Simulation summary

DFT (PBE) gives delta1-MoN an average DOS within approximately ±0.2 eV of the Fermi level of 0.565 states/eV per atom and a ⟨v_F⟩ of 6.115 10⁵ m/s.
DFT (PBE) gives Al6Co2Pt [P4/mmm, no. 123] (at p = 4 GPa) an average DOS within approximately ±0.2 eV of the Fermi level of 0.499 states/eV per atom.